According to DFT-HSE06, the (001) face of ZrPtPd2 (Cmcm, #63) (6.9 Å film) (remark: doubtful: it includes the strain energy of another functional's geometry) has a surface energy of 1.6 J/m².

According to DFT (LDA), the (111) face of Ni6In2N (Fm-3m, #225) (4.3 Å film) (remark: doubtful: it includes the strain energy of another functional's geometry) has a surface energy of 1.8 J/m².